[DFT (LDA)] ZrSnS4 (P2/m), +1% uniaxial strain along [001]: mean atomic volume = 21.3 Å^3/atom
[DFT (PBEsol)] In4AlPSb4 (No. 99): D(E) averaged from about 0.2 eV below to about 0.2 eV above EF = 0.450 states/eV per atom
[vdW-DF-C09] Zr2WTiSi4 (No. 6), -0.8% [100] uniaxial strain: calculated electronic band gap = 0.00 eV
[PBE+D3(BJ)] WAs2 (No. 139): ΔEf = 0.19 eV/atom
[DFT (PBEsol)] NaBi2 (Fd-3m): mean atomic volume = 33.2 Å^3/atom
[DFT (r2SCAN)] GaAl2PAs2 (No. 156), +0.75% [0001] uniaxial strain: hole conductivity effective mass (directional harmonic mean) = 0.222 m_0, E_strain = 0.559 meV atom⁻¹, uniaxial stress (+ tensile, − compressive) = 1.096 GPa
[DFT (LDA)] InGaPBi (Pmm2): lowest zone-centre optic mode frequency (negative when imaginary) = 32.02 cm⁻¹
[DFT (PBE)] Bi4Ti3O12 (No. 12), (001) in-plane biaxial strain of -0.8%: hole conductivity effective mass (directional harmonic mean) = 1.634 m_0, E_strain = 1.097 meV atom⁻¹, average of the two in-plane principal stresses (tension taken as positive) = -1.403 GPa
[MACE-MPA-0 (machine-learned potential)] MnSe (No. 119), (110) in-plane biaxial strain of +2%, no out-of-plane cell relaxation (remark: doubtful): ω_max(Γ) of the simulation cell = 179.7 cm⁻¹, E_strain = 5.890 meV atom⁻¹, average of the two in-plane principal stresses (tension taken as positive) = 1.730 GPa
[vdW-DF2] K2SbNbO6 (Pm), +4.5% shear strain between [100] and [010]: calculated minimum direct energy gap = 1.362 eV
[DFT (PBE)] Y2PdInSn4 (No. 123), +3% [110] uniaxial strain: mean atomic volume = 24.8 Å^3/atom
[DFT (LDA)] InVP2Br2 (No. 6) (remark: doubtful: the gap is so narrow that the bands may be crossed or inverted): calculated minimum direct energy gap = 0.447 eV